Calculated properties

crystal; symmetry; case; theory; remark; result
Sc3AlO6; R-3; temperature: 600; Boltzmann equation in PET-MAD, on a structure that the potential relaxed and DFT didn't; -; "MLIP-BTE ⟨κ_lat⟩ at 600 K 7.64 W/mK; maximum directional lattice thermal conductivity κ_lat at T = 600 K (BTE with MLIP force constants) 7.97 W/mK; lattice thermal conductivity along the least conductive direction at 600 K (BTE, machine-learned potential) 6.99 W/mK; κL anisotropy (max/min) at 600 K from the phonon BTE with an ML potential 1.14; isotropic average of κl at 600 K in the absence of isotopic disorder (MLFF-based Boltzmann transport calculation) 7.64 W/mK; avg. phonon linewidth/frequency (600 K, BTE, ML potential) 2.80 %"
MnCoGe; P63mc; temperature: 600; Boltzmann equation in PET-OMat, on a structure that the potential relaxed and DFT didn't; "without scattering by electrons or spins; metallic, and in good metals electrons carry most of the heat; the lattice part leaves out scattering by electrons, so may be too high"; "MLIP-BTE ⟨κ_lat⟩ at 600 K 2.61 W/mK; maximum directional lattice thermal conductivity κ_lat at T = 600 K (BTE with MLIP force constants) 2.74 W/mK; lattice thermal conductivity along the least conductive direction at 600 K (BTE, machine-learned potential) 2.35 W/mK; κL anisotropy (max/min) at 600 K from the phonon BTE with an ML potential 1.17; isotropic average of κl at 600 K in the absence of isotopic disorder (MLFF-based Boltzmann transport calculation) 2.63 W/mK; aa component of the lattice thermal conductivity tensor at 600 K (phonon Boltzmann equation, ML interatomic potential) 2.74 W/mK"